tetragonal perovskite PbTiO$_3$, r2SCAN-optimized structure; hybrid DFT (HSE06); computed least direct gap 3.98 eV